tetragonal Zr5ZnSb2 (I4/mcm, #140) / r2SCAN / volume: 21.4 Å³/atom
monoclinic ordered Mg1.5Cd0.5Au3 (P2_1/m, #11) / r2SCAN / density: 12.81 g/cm³ / energy above competing phases: 13 meV/atom / cohesive energy: 3.12 eV/atom / states at Fermi level: 0.27 per eV per atom